PBEsol run on CoAgNi2Ge4 [Pm] finished: mean bond length between the Ag site and its 10 nearest neighbours = 2.697 Å
rev-vdW-DF2 run on AgGaCl2Br2 [C2/m] finished: mean bond length between the Ag site and its 10 nearest neighbours = 3.208 Å